Computed values

CaLa2MgN in P4/mmm, No. 123 was studied in r²SCAN+rVV10, where its R at λ = 450 nm equals 48 %, its R at λ = 550 nm equals 45 %, its R at λ = 633 nm equals 45 % and its R at λ = 650 nm equals 46 %.

InPdTe4 in C2/m, No. 12 was studied in r²SCAN+rVV10, where its lightness in the CIE L*a*b* color space equals 84, its CIELAB red-green coordinate a* equals 2, its CIELAB b* (+ yellow, − blue) equals 4 and its chroma C* equals 5.

Within r²SCAN+rVV10, C16H14Ag2CuN6 in C2/c, No. 15 is found to have a 3d orbital population per Cu atom (occupied states) of 9.3, a copper 3d band centre (filled states only, valence band top at zero) of -2.60 eV, a 4d orbital population per Ag atom (occupied states) of 9.7, a silver 4d band centre (filled states only, valence band top at zero) of -3.18 eV, a 2p orbital population per C atom (occupied states) of 2.8 and a carbon 2p band centre (filled states only, valence band top at zero) of -4.77 eV.

ScCoRu in Imma was studied in DFT (r2SCAN), where its elastic constant C11 equals 219 GPa, its elastic constant C12 equals 94.2 GPa, its elastic constant C13 equals 122 GPa, its elastic constant C22 equals 258 GPa, its elastic constant C23 equals 156 GPa and its elastic constant C33 equals 216 GPa.